{"formula": "In4NPBi2", "sg": "P3m1", "case": "at 4 GPa", "xc": "PET-OMAD-S (machine-learned potential)", "volume per atom [Å^3/atom]": 23.4}
{"formula": "In2S2Te", "sg": "R3m, No. 160", "xc": "rev-vdW-DF2", "volume per atom [Å^3/atom]": 25.3}